Computed values

BaNiSnGe2 in I4mm, substitutional Pt impurity at the Ni site (PtNi), on 1 of 5 sublattice sites by DFT (r2SCAN) => lattice constant a 4.642 Å, lattice constant c 10.38 Å, mean distance from the doped site to its 5 nearest neighbours 2.606 Å, change in volume per atom 1.191 %
Ni3Cu2Ga in P-3m1, (10-10) surface, d_slab = 10.3 Å by DFT (PBEsol) => calculated band gap 0.00 eV
LaAgGa2Al in I-4m2, neutral Ag self-interstitial (Ag(i)), relative to the pure elements, supercell of 25 atoms by r2SCAN-L (remark: doubtful: it includes the strain energy of another functional's geometry) => defect formation energy 2.89 eV
ordered Hf0.8Ti0.2S2 in P-3m1, neutral S self-interstitial (S(i)), 45-site supercell by r2SCAN+D3(BJ) => calculated widest gap near the Fermi level 0.226 eV, calculated gap between filled and empty levels 0.226 eV